First-principles data

formula	system	method	remark	result
ZrO2 (polar orthorhombic Pca2₁) doped with Ba on 3.12% of the cation sublattice and charge-balanced by vacancies on 1.56% of O sites	(111) epitaxial film, +2% biaxial strain, alloy modeled by one Zr31BaO63 SQS, polarization reversal of 32 formula units along the lowest path found without constraints	HSE06 on r2SCAN+rVV10 geometries	not checked against measurements	switching barrier 35.5 meV per formula unit
Ge-alloyed polar Pca2₁ ZrO2 with Ge on 9.38% of cation sites	zero stress, single Zr29Ge3O64 SQS, lowest-energy unconstrained switching path found, 32 f.u. reversed	DFT (r2SCAN)	not checked against measurements; the polar phase is strongly distorted; the path passes a structure below both polar states	switching barrier 0.5 meV per formula unit
polar orthorhombic (Pca21) ZrO2 with Mg on 3.12% of the cation sites and compensating vacancies on 1.56% of the O sites	(001) film at -2% biaxial strain, one quasi-random Zr31MgO63 cell, uniform polarization reversal through the tetragonal structure	DFT (PBEsol)	not checked against measurements	switching barrier 31.1 meV per formula unit; energy of the reversed state relative to the start, with the dopants left in place 9.0 meV per formula unit; spontaneous polarization (half the charge switched along c) 56.0 μC/cm²
Si-alloyed polar Pca2₁ Hf0.5Zr0.5O2 with Si on 6.25% of cation sites	uniform switching with polar-spacer interchange, (001) film, ε_biax = -3%, one quasirandom Hf15Zr15Si2O64 cell	HSE06 on r2SCAN+rVV10 geometries	not checked against measurements	switching barrier 66.3 meV per formula unit
ZrO2 (polar orthorhombic Pca2₁) doped with Ca on 3.12% of the cation sublattice and charge-balanced by vacancies on 1.56% of O sites	uniform switching with polar-spacer interchange, (111) film, ε_biax = -1%, one quasirandom Zr31CaO63 cell	r2SCAN+rVV10	not checked against measurements	switching barrier 42.7 meV per formula unit; energy of the reversed state relative to the start, with the dopants left in place 23.1 meV per formula unit; spontaneous polarization (half the charge switched along c) 50.9 μC/cm²; spontaneous polarization (normal to the film) 30.0 μC/cm²
Lu-substituted wurtzite AlN (8.33% cation-site substitution)	(0001) epitaxial film, 0% biaxial strain, alloy modeled by one Al44Lu4N48 SQS, polarization reversal of 48 formula units along the lowest path found without constraints	DFT (PBEsol)	not checked against measurements	switching barrier 76.6 meV per formula unit
Sc-substituted wurtzite AlN (27.1% cation-site substitution)	(0001) film, +1% biaxial strain, Al35Sc13N48 SQS cell, homogeneous polarization switching via the h-BN-like structure	DFT (LDA)	not checked against measurements	switching barrier 160.2 meV per formula unit; energy of the reversed state relative to the start, with the dopants left in place 2.7 meV per formula unit
polar orthorhombic (Pca21) ZrO2 with Al on 6.25% of the cation sites and compensating vacancies on 1.56% of the O sites	(111) film at +1% biaxial strain, one quasi-random Zr30Al2O63 cell, lowest unconstrained path found for polarization reversal in 32 formula units	DFT (LDA)	not checked against measurements	switching barrier 28.7 meV per formula unit
GaN (wurtzite), Zn content 8.33% and Nb content 4.17% of cation sites	zero stress, single Ga42Zn4Nb2N48 SQS, homogeneous polarization switching via the nonpolar h-BN-like phase	r2SCAN+rVV10	not checked against measurements	switching barrier 413.1 meV per formula unit; energy of the reversed state relative to the start, with the dopants left in place 2.6 meV per formula unit; spontaneous polarization (half the charge switched along c) 132.1 μC/cm²
wurtzite AlN with Ca on 16.7% of the cation sites and Ti on 16.7% of the cation sites	stress-free, one quasi-random Al32Ca8Ti8N48 cell, uniform polarization reversal through the layered hexagonal structure	DFT (LDA)	not checked against measurements	switching barrier 120.6 meV per formula unit; energy of the reversed state relative to the start, with the dopants left in place -5.8 meV per formula unit; spontaneous polarization (half the charge switched along c) 119.0 μC/cm²
wurtzite AlN with Mg on 25% of the cation sites and Ta on 12.5% of the cation sites	(0001) film at -1% biaxial strain, one quasi-random Al30Mg12Ta6N48 cell, uniform polarization reversal through the layered hexagonal structure	DFT (r2SCAN)	not checked against measurements	switching barrier 304.5 meV per formula unit; energy of the reversed state relative to the start, with the dopants left in place -0.5 meV per formula unit; spontaneous polarization (half the charge switched along c) 127.7 μC/cm²
Sc-substituted wurtzite GaN (16.7% cation-site substitution)	(0001) film, -2% biaxial strain, Ga40Sc8N48 SQS cell, homogeneous polarization switching via the h-BN-like structure	r2SCAN+rVV10	not checked against measurements	switching barrier 567.0 meV per formula unit; energy of the reversed state relative to the start, with the dopants left in place 0.6 meV per formula unit